NiAuTe2 (space group R-3m); r²SCAN+rVV10; computed electronic band gap Eg with SOC included: 0.00 eV
Ag2ZnSiO4 (space group Pc); r²SCAN + spin-orbit coupling; valence-band spin splitting: 93 meV; CB spin splitting: 0.00 meV
BBiS4Sr (space group P21/m); r²SCAN shifted to the HSE06 gap; RI (long-wavelength limit): 2.73; high-frequency dielectric constant: 7.43; n(589 nm): 3.00; long-wavelength birefringence: 0.084; birefringence at a wavelength of 589 nm: 0.160; direct absorption edge (α = 1 μm⁻¹): 2.62 eV
MgNiY3 (space group P21/m); r²SCAN; electric field gradient Vzz at Mg: 0.25 ×10²¹ V/m²; Mg-site field-gradient asymmetry parameter: 0.73; Mg quadrupolar coupling constant CQ (absolute value): 1.21 MHz; highest-frequency Mg NQR line: 0.335 MHz; electric field gradient Vzz at Ni: -8.75 ×10²¹ V/m²; Ni-site field-gradient asymmetry parameter: 0.59
Cu2MnO48P12Zr8 (space group P-1); HSE06; computed bandgap energy: 3.85 eV
Au2PdRhSr8 (space group P2/m); r²SCAN; G: 10.4 GPa; elastic modulus: 27.2 GPa; Poisson's ratio (μ): 0.31; theoretical density: 4.58 g/cm^3; bulk modulus (K): 23.3 GPa; AU: 0.47
C12H18MoS6 (space group P-1); r²SCAN+rVV10; E above hull: 113 meV/atom; E_coh: 4.42 eV/atom; theoretical density: 1.78 g/cm^3
RbGdBeSe3 (space group Cmcm); r²SCAN+rVV10; mh* (∥ a): 0.28 m₀; m*h,b: 3.9 m₀; c-axis hole effective mass: 8.0 m₀